Computed values

HgP2 [#33] | r²SCAN | polycrystalline shear wave velocity: 2.292 km s⁻¹ | Debye temperature from elastic wave velocities: 267.0 K
Ba2Zn2Al [#12] | HSE06 | theoretical band-gap energy: 0.00 eV